DFT results

At the DFT-LDA level, monoclinic Cd₃PI₃ [Pm, monoclinic] shows a mean atomic volume of 33.2 A^3/atom.
At the PET-OMat-S (machine-learned potential) level, orthorhombic Mo₂SiGe [Cmmm, orthorhombic] shows a mean atomic volume of 15.2 A^3/atom.
According to r2SCAN meta-GGA, Cu3UO4 [I4/mmm] has a mean atomic volume of 11.2 A^3/atom.
According to DFT (PBEsol), MgZr2In3 [P4/mmm] has a mean atomic volume of 21.5 A^3/atom.